Calculated properties

RPBE//rev-vdW-DF2 predicts that acac detachment on Al/Ru-terminated RuAl(110) (Al(N(CH3)2)(acac) → Al(N(CH3)2) + acac, all species adsorbed) (acac: acetylacetonate) (remark: DFT didn't follow the whole path) has an activation energy (Ea) relative to the adsorbed reactant state of 1.48 eV.
RPBE//rev-vdW-DF2 predicts that the bond scission of adsorbed BHI2 that gives BHI* and I* on molybdenum (111) (remark: the saddle is mainly another motion than the bond's breaking; a reactant or product has no intact minimum; further bonds break past the saddle) has an activation energy (Ea) relative to the adsorbed reactant state of 0.04 eV and a transition-state energy relative to the gas-phase reactant of -0.23 eV.
rev-vdW-DF2 predicts that the dissociation of adsorbed (CH3)2NNH2 to adsorbed N(CH3)2 and NH2 on the Ir(111) surface with CH2CHCH2 preadsorbed at a coverage of 2.9 nm⁻² (A = 1.03 nm²) (remark: this method missed its lab check on clean surfaces' barriers; the layer rearranges into a higher form than its reference, and a lower one may exist) has an activation energy (Ea) relative to the adsorbed reactant state of 0.20 eV and a transition-state destabilization relative to the clean surface, both energies referenced to the gas (positive = less stable) of 0.74 eV.
rev-vdW-DF2 predicts that Rh(CH2CHCH2)3* → Rh(CH2CHCH2)2(CH2CHCH)* + H* on Rh(111) precovered with 10.2 O/nm² (A = 1.57 nm²) (remark: this method missed its lab check on clean surfaces' barriers; an adsorbed state may be short-lived) has an activation energy (Ea) relative to the adsorbed reactant state of 0.70 eV.
optB88-vdW//rev-vdW-DF2 predicts that O2* → 2 O* on CH3-precovered Ru(0001) (5.9 CH3/nm²) (A = 1.02 nm²) (remark: the same calculation in rev-vdW-DF2 missed its lab check on clean surfaces' barriers; an adsorbed state may be short-lived) has an activation energy (Ea) relative to the adsorbed reactant state of 0.03 eV.
RPBE//rev-vdW-DF2 gives Hf(NH3)Cl3* → HfCl3* + NH3* on Hf/N-terminated HfN(100) an activation energy (Ea) relative to the adsorbed reactant state of 0.60 eV.
rev-vdW-DF2 gives *CH3CHCH2 → *CH3CHCH + *H on NiAl(100) (Al-terminated) (remark: this method missed its lab check) an activation energy (Ea) relative to the adsorbed reactant state of 1.22 eV and a transition-state energy relative to the gas-phase reactant of -0.48 eV.
optB88-vdW//rev-vdW-DF2 predicts that the reaction Ni(dmap)2* → Ni(dmap)* + dmap* on Ni/Si-terminated NiSi(111) precovered with 2.6 H per nm² (1.54 nm² cell, dmap: 1-dimethylamino-2-propoxide) (remark: the same calculation in rev-vdW-DF2 missed its lab check on clean surfaces' barriers) has an activation energy (Ea) relative to the adsorbed reactant state of 0.29 eV and a transition-state energy relative to the gas-phase reactant of -3.85 eV.